Computed values

We ran r²SCAN+rVV10 on amorphous In49Sn39Si12 oxide (remark: a learned potential made the glass; this method failed its lab check; its conductivities tend to be low) and found that its Allen-Feldman thermal conductivity (600 K) is 0.831 W/(m K).
When glassy Sr-Al-Si-O (cation ratio Sr:Al:Si = 40:30:30) is calculated with r²SCAN+rVV10 (remark: a learned potential made the glass), the mean Born charge (Al) is 2.56 e, the mean Born charge (O) is -1.80 e, the mean Born charge (Si) is 2.93 e and the mean Born charge (Sr) is 2.41 e.
When amorphous Si69Al20Zn11 oxide is calculated with r²SCAN with HSE06's shift (remark: a learned potential made the glass), the calculated Tauc gap is 5.756 eV and the refractive index at 633 nm is 1.546.
We ran r²SCAN+rVV10 on glassy C:H (48 at.% H, mass density 1.693 g cm⁻³) (remark: a learned potential made the glass; this method failed its lab check; its conductivities tend to be low) and found that its Allen-Feldman thermal conductivity at 300 K is 0.866 W/(m K) and its thermal diffusivity at 300 K is 0.476 mm²/s.